Task: estimate the r2SCAN result for a nanosheet of thallium(I) oxide [#166] (1-layer).
Answer: ionization energy 5.02 eV

Task: estimate the PBE result for a (100) slab of SiGe [#62] (H-terminated 13.1 Å slab).
Answer: ionization energy 4.37 eV

Q: What does PBE+D3(BJ) give for a sheet of Ga2SeS [P3m1] (2 layers) (remark: doubtful)?
A: The ionization energy is 5.44 eV.

Q: What does PBE give for the (11-20) surface of Ga2AsSb [P3m1] (8.4 Å film)?
A: The ionization energy is 4.93 eV.

Task: estimate the LDA result for a nanosheet of GeBi₂Te₄ [#166] (1-layer).
Answer: ionization energy 5.39 eV

Task: estimate the PBE+D3(BJ) result for a nanosheet of SnSSe [#8] (2 monolayers) (remark: doubtful).
Answer: ionization energy 5.92 eV

Task: estimate the PBE result for a (001) slab of hafnium oxide [#61] (d_slab = 10.2 Å).
Answer: ionization energy 7.23 eV

Task: estimate the revPBE+D3(BJ) result for a (010) slab of MgZnO₂ [#26] (d_slab = 16.8 Å).
Answer: ionization energy 5.01 eV

Q: What does HSE06 give for a (100) slab of Al₃As₂Sb [#119] (d_slab = 4.2 Å)?
A: The ionization energy is 5.60 eV.

Q: What does BLYP give for a (112̄0) slab of CaCd₂As₂ [#164] (d_slab = 6.7 Å)?
A: The ionization energy is 4.18 eV.

Task: estimate the LDA result for a sheet of Bi2Sb2SeTe2S3.
Answer: ionization energy 5.63 eV

Q: What does PBEsol give for a (110) slab of NaCl-type silver iodide (d_slab = 10.6 Å)?
A: The ionization energy is 5.08 eV.